Computed values

| compound | space group | theory | saturation magnetisation μ_0M_s [T] | spin polarisation at the Fermi level [%] |
|---|---|---|---|---|
| La₅Sn₃O | I4/mcm | r2SCAN | 0.040 | 59 |